Computed values

According to PET-OMat-S+D3(BJ) (machine-learned potential), alpha-Bi₂SeO₅ (Aem2) has a minimum optical phonon frequency ω_min at the Γ point (imaginary modes negative) of -27.05 cm⁻¹.

At the r2SCAN level, tetragonal Cu₄S₃O (I-42m) shows a minimum optical phonon frequency ω_min at the Γ point (imaginary modes negative) of 100.0 cm⁻¹.